{"formula": "KAg2PSe4(100) slab", "sg": "#121", "case": "6.8 Å film", "xc": "r2SCAN meta-GGA", "calculated smallest direct gap [eV]": 1.600}
{"formula": "HfCoSi", "sg": "#139", "xc": "DFT (PBEsol)", "energy of formation [eV per atom]": -0.85}
{"formula": "Pt2Sn3", "sg": "P63/mmc", "xc": "r2SCAN meta-GGA", "lattice constant a [Å]": 4.369, "lattice constant c [Å]": 13.07, "experiment": "a = 4.34, c = 12.96 Å (D5_b (Pt2Sn3 type))"}
{"formula": "KYIn2Cl6", "sg": "#146", "case": "neutral point defect V_Cl (site 1 of 2), 30-atom cell", "xc": "DFT (PBEsol)", "net spin moment of the cell [μB]": 1, "largest spin moment on one atom [μB]": 0.141}